DFT results

Ge3 Si5 Sn4 (Cm, #8), neutral V_Si defect (site 1 of 5), 36-atom cell by r²SCAN (remark: doubtful) → net spin moment of the cell 0.222 μB, largest spin moment on one atom 0.035 μB
Mo1 Nb1 Se4 (P-6m2, #187), As_Se defect (next to 3 Nb), 1 in 16 by PET-OMat-S (machine-learned potential) (remark: doubtful: it includes the strain energy of another functional's geometry) → substitution energy 1.56 eV
Cl1 P1 Zr1 (P3m1, #156), O_Cl defect, under +2.4% of biaxial strain in the (0001) plane, 1 in 9 by PBE+D3(BJ) → largest spin moment on one atom 0.089 μB
C1 Fe2 Li2 S1 (P4mm, #99), neutral O_i defect, 24-atom cell, from the pure elements by GGA-PBEsol → formation energy -0.03 eV
ordered Hf0.5Ti0.5Si (Pmn21, #31), (100) slab, 7.4 Å film by GGA-PBE → density of states within about 0.2 eV of the Fermi level 0.593 states/eV per atom
defect stannite zinc gallium sulfide, (101) slab, 9.3 Å film by GGA-PBEsol → ionization energy 6.28 eV
SnSi2 (C2/m) by GGA-PBE → shortest distance between two atoms other than H 2.369 Å
ordered GeSe0.75S0.25 (R3m, #160) by rVV10 → hole mass (harmonic mean over directions) 0.202 m_e, shear modulus (Hill average) 22.09 GPa, Young's modulus (Hill average) 55.60 GPa, elastic constant C11 90.35 GPa, elastic constant C12 27.12 GPa, elastic constant C13 26.27 GPa
C1 N4 Ti4 V1 (Immm, #71) by GGA-PBE (remark: doubtful: it includes the strain energy of another functional's geometry) → formation energy -1.43 eV/atom
ordered Mg0.5Cd0.5Se (R3m, #160), (11-20) slab, 10.8 Å film by GGA-PBEsol → electron affinity 4.12 eV
Rh3 W1 (P63/mmc, #194), (0001) slab, 10.8 Å film by BLYP → work function 4.89 eV
TiNbAl6 (P4/mmm), Zn substituting for Al (next to 8 Al and 4 Nb), 1 in 24 by r²SCAN → lattice constant a 3.822 Å, lattice constant c 8.589 Å, mean distance from the doped site to its 12 nearest neighbours 2.819 Å, change in volume per atom 0.029 %
Al3 Ga2 In1 P6 (Cm, #8) by GGA-PBEsol → density 3.417 g/cm³, mean distance to the nearest neighbour 2.370 Å, lattice constant a 14.52 Å, lattice constant b 3.900 Å, lattice constant c 9.292 Å, β of the conventional cell 105.8 °
Bi3SbS3Te3, sheet by HSE06@PBE (remark: doubtful) → ionization energy 6.00 eV
In4Al3GaP6As2 (Pm) by GGA-PBE → formation energy -0.35 eV/atom
InGa3P4 (P3m1), (11-20) surface, 9.9 Å film by SevenNet-0 (machine-learned potential) → surface energy 0.55 J/m2